Computed values

[HSE06 hybrid DFT] Sb₂B₃P₄As in R3m, on the lattice of Al2B3P4As: density of states within about 0.2 eV of the Fermi level = 0.172 states/eV per atom
[r2SCAN meta-GGA] Cr3Si-type Nb₃Pt: density of states within about 0.2 eV of the Fermi level = 1.263 states/eV per atom, shear modulus (Hill average) = 88.40 GPa, Young's modulus (Hill average) = 233.6 GPa, elastic constant C11 = 398.6 GPa, elastic constant C12 = 126.9 GPa, elastic constant C44 = 65.84 GPa
[DFT (PBEsol)] BaPtSi₃ (barium platinum silicide) in I4mm: density of states within about 0.2 eV of the Fermi level = 0.321 states/eV per atom
[DFT (PBEsol)] Ti4AuInN2 in P-6m2: density of states within about 0.2 eV of the Fermi level = 0.551 states/eV per atom, shear modulus (Hill average) = 89.62 GPa, Young's modulus (Hill average) = 228.7 GPa, elastic constant C11 = 284.9 GPa, elastic constant C12 = 97.50 GPa, elastic constant C13 = 116.9 GPa
[r2SCAN meta-GGA] ScAlNAs in R3m: density of states within about 0.2 eV of the Fermi level = 0.065 states/eV per atom, elastic constant C11 = 116.4 GPa, elastic constant C12 = 88.52 GPa, elastic constant C13 = 65.18 GPa, elastic constant C33 = 212.9 GPa, elastic constant C44 = -14.65 GPa
[WC] Nb₂Al₃ intermetallic in Fdd2: density of states within about 0.2 eV of the Fermi level = 0.591 states/eV per atom
[GAM] TaPt₂ intermetallic in I4/mmm: density of states within about 0.2 eV of the Fermi level = 0.451 states/eV per atom, mean Fermi velocity = 4.579 10⁵ m/s, Drude plasma energy (mean over directions) = 4.194 eV, Drude plasma energy (in the basal plane) = 4.417 eV, Drude plasma energy (along c) = 3.709 eV, resistivity times mean free path, ρλ (mean over directions) = 14.82 10⁻¹⁶ Ω m²
[HISS] Ta₅V intermetallic in Cmmm, +0.75% biaxial strain in the (010) plane: density of states within about 0.2 eV of the Fermi level = 0.934 states/eV per atom, energy relative to the unstrained cell = 2.238 meV/atom, mean in-plane stress, positive in tension = 2.328 GPa
[DFT (PBEsol)] Pt₅Al intermetallic in Cmmm: density of states within about 0.2 eV of the Fermi level = 0.817 states/eV per atom, shear modulus (Hill average) = 86.53 GPa, Young's modulus (Hill average) = 233.9 GPa, Poisson's ratio (Hill average) = 0.352, longitudinal speed of sound in a polycrystal = 4.482 km/s, transverse speed of sound in a polycrystal = 2.143 km/s
[HSE12] Sc₃GeSe₂ in Immm, +3% uniaxial strain along [100], other dimensions held: density of states within about 0.2 eV of the Fermi level = 0.246 states/eV per atom, energy relative to the unstrained cell = 8.642 meV/atom, uniaxial stress, positive in tension = 4.380 GPa
[HISS] Sc₄Nb₃Se (scandium niobium selenide) in Cmmm: density of states within about 0.2 eV of the Fermi level = 0.822 states/eV per atom
[WC] Ti₂RuNiAl₂ intermetallic in P-6m2: density of states within about 0.2 eV of the Fermi level = 0.772 states/eV per atom
[MVS] ScNi₅ intermetallic in F-43m, +1.6% biaxial strain in the (111) plane, other dimensions held: density of states within about 0.2 eV of the Fermi level = 1.411 states/eV per atom
[HSE06 hybrid DFT] ZnTaN2 in I41/amd: density of states within about 0.2 eV of the Fermi level = 0.163 states/eV per atom
[r2SCAN+rVV10] Cu₂Pb₃Se₂Te₃ in R3m: density of states within about 0.2 eV of the Fermi level = 0.496 states/eV per atom
[HSEsol] CaCo₂Si₂ (calcium cobalt silicide) in I4/mmm: density of states within about 0.2 eV of the Fermi level = 0.218 states/eV per atom
[AM05] Co₂PdSn₄ intermetallic in R-3m, +1.5% biaxial strain in the (0001) plane: density of states within about 0.2 eV of the Fermi level = 0.658 states/eV per atom
[r2SCAN+SOC] Mg₂ScPb intermetallic in P4/mmm, on the lattice of Mg2ScSn: density of states within about 0.2 eV of the Fermi level = 0.366 states/eV per atom, mean Fermi velocity = 6.261 10⁵ m/s
[HSE06 hybrid DFT] Nb₂AlC (niobium aluminum carbide) in R-3m, +1.5% biaxial strain in the (0001) plane: density of states within about 0.2 eV of the Fermi level = 0.397 states/eV per atom, mean Fermi velocity = 5.398 10⁵ m/s, energy relative to the unstrained cell = 6.624 meV/atom, mean in-plane stress, positive in tension = 4.375 GPa
[HSE06 hybrid DFT] Hf₄CuZnN₂ (hafnium copper zinc nitride) in P-6m2, on the lattice of Hf4AuZnN2 (remark: doubtful: the k-mesh, or the interpolation on it, may be too coarse): density of states within about 0.2 eV of the Fermi level = 0.400 states/eV per atom
[DFT (PBEsol)] Ba₄SbAs in P4/mmm: density of states within about 0.2 eV of the Fermi level = 0.788 states/eV per atom, shear modulus (Hill average) = 9.72 GPa, Young's modulus (Hill average) = 26.08 GPa, elastic constant C11 = 41.23 GPa, elastic constant C12 = 25.66 GPa, elastic constant C13 = 15.85 GPa
[DFT-LDA] MgTiCu2 in Fm-3m: density of states within about 0.2 eV of the Fermi level = 0.547 states/eV per atom, mean Fermi velocity = 3.957 10⁵ m/s
[r2SCAN meta-GGA] NbTaCo intermetallic in Imma, on the lattice of NbTaV: density of states within about 0.2 eV of the Fermi level = 0.800 states/eV per atom, spin polarisation near the Fermi level = 11.20 %, largest spin moment on one atom = 1.525 μB
[DFT (PBEsol)] CaScPt₂Zn intermetallic in I-4m2: density of states within about 0.2 eV of the Fermi level = 0.484 states/eV per atom, Drude plasma energy (mean over directions) = 4.036 eV, Drude plasma energy (in the basal plane) = 3.720 eV, Drude plasma energy (along c) = 4.603 eV, resistivity times mean free path, ρλ (mean over directions) = 17.39 10⁻¹⁶ Ω m², resistivity times mean free path, ρλ (in the basal plane) = 20.00 10⁻¹⁶ Ω m²